Calculated properties

* In4GeSe4 (space group Pa-3), interstitial Co: the study of a defect (r2SCAN, against HSE06's band edges) defect's formation energy in mid-gap, under the growth that favours it 1.14 eV, interstitial's formation energy in mid-gap, from its element 0.94 eV
* MnTi$_{2}$O$_{4}$ (space group I4$_{1}$/a): r2SCAN+U bulk modulus 163 GPa
* ZnBeGe$_{2}$N$_{4}$ (space group Pc), neutral vacant N site (Va$_{\mathrm{N}}$), in the nitrogen-rich limit: r2SCAN formation energy 3.09 eV
* HgCd$_{2}$SeS$_{2}$ (space group Cmc2$_{1}$): r2SCAN+rVV10 volume 26.3 Å³/atom